Calculated properties

At the HSE06 on r2SCAN geometries level, an O atom (bonded to 2 Ga; to 1 In and 2 Ga without the defect; 3.15 Å from the defect) at an O vacancy (charge +2; the missing O was bonded to 2 Ga and 1 Zn; nearest metals Zn at 1.9 Å, Ga at 2.1 Å, Ga at 2.7 Å, In at 3.6 Å and Ga at 3.8 Å) in amorphous InGaZnO4 (remark: such values missed their lab check; a learned potential made the glass; includes a lasting rearrangement of the glass) shows a ¹⁷O C_Q of 5.55 MHz.